Compound  Symmetry  Functional  Energy relative to the composition-weighted average of Nb3S2 and Ta3S2 in their I4/mmm forms [meV/atom]
Ta3Nb3S4  Amm2  rev-vdW-DF2  6.423